## CH2NH(a) → CHNH(a) + H(a) on the Al-terminated (110) face of Al3Ta
harmonic transition-state theory on rev-vdW-DF2 results
remark: this method missed its lab check on barriers; a lower minimum than the products' lies just after the saddle
common logarithm of the rate constant of the back reaction in s⁻¹ per site, at 300 °C and unit coverages: 9.5

## the reaction AlI3* + CuI* → AlI4* + Cu* on Al-terminated θ-CuAl2(001)
harmonic transition-state theory on optB88-vdW//rev-vdW-DF2 results
remark: the same calculation in rev-vdW-DF2 missed its lab check on barriers; an adsorbate has partly split; the surface itself rearranges; further bonds break past the saddle
common logarithm of the rate constant of the back reaction in s⁻¹ per site, at 300 °C and unit coverages: 6.0

## reaction Mo(Cp)* + H* → Mo* + CpH* on Si-terminated Mo3Si(110)
harmonic transition-state theory on rev-vdW-DF2 results
remark: this method missed its lab check on barriers; only an estimate, as no saddle converged
common logarithm of the rate constant of the back reaction in s⁻¹ per site, at 300 °C and unit coverages: 5.6

## reaction Co(CH2CHCH2)(CO)3* → Co(CH2CHCH2)(CO)2* + CO* on Co/Si-terminated CoSi(100) precovered with 3.8 CO per nm², A = 1.56 nm²
harmonic transition-state theory on RPBE//rev-vdW-DF2 results
remark: an adsorbed state may be short-lived; the barrier may be too high, as the path starts above the reactants' lowest state; an earlier saddle may be higher
common logarithm of the rate constant of the back reaction in s⁻¹ per site, at 300 °C and unit coverages: -7.5